Q: What does r²SCAN+rVV10 give for Ba2PtUS6 (space group I4/m)?
A: The hole effective mass in the ab plane is 15 m_e and the effective hole mass along the crystallographic c axis is 0.49 m_e.

Q: What does r²SCAN give for 155Gd Mössbauer spectroscopy of GdAu<sub>2</sub> (space group No. 139)?
A: The Gd Mössbauer isomer shift with respect to a source in SmPd<sub>3</sub> is 0.32 mm/s, the quadrupolar coupling constant at the Gd nucleus is -0.96 mm/s, the V<sub>zz</sub>(Gd) is -2.19 ×10²¹ V/m² and the asymmetry parameter of the electric field gradient at Gd is 0.19.

Task: estimate the r²SCAN+U result for BaYCuCoO<sub>5</sub> (space group No. 99) (remark: One compound that might be among its lowest competing phases, Cu5Co19O32 (structure by analogy, space group R3m, with 56 atoms in its primitive cell), went uncalculated, so the energy above the hull may be too low).
Answer: hull distance 1 meV/atom

Task: estimate the r²SCAN result for Ga<sub>2</sub>SeS<sub>2</sub> (space group No. 44).
Answer: K<sub>0</sub> 36 GPa